Computed values

- VPt2S4Te2 (C2/m): r2SCAN+D3(BJ) volume 22 Å³/atom
- Hf₂S₃, slab cut parallel to the (010) plane, around 11 angstroms thick, outermost sulfur swapped out for tellurium: DFT (r2SCAN) work function 4.1 eV
- TaWCr2 (Fm-3m): DFT (r2SCAN) DOS near EF (about ±0.4 eV) 0.597 states/eV per atom
- D022 titanium trialuminide (I4/mmm), vanadium at the Ti position, site fraction 1/9: DFT (PBEsol) DOS near EF (about ±0.4 eV) 0.438 states/eV per atom